DFT results

Calculations on Al2As5BGaIn [Cm, #8] (+3% (001) biaxial strain, out-of-plane dimension fixed) with r2SCAN yield an E_strain of 20.40 meV/atom and a mean biaxial stress (tension positive) of 4.681 GPa.

With rVV10, we obtain for h-BN [P63/mmc] (-1.5% uniaxial strain along [1-100]) an E_strain of 5.356 meV/atom and a uniaxial stress σ (positive in tension) of -12.67 GPa.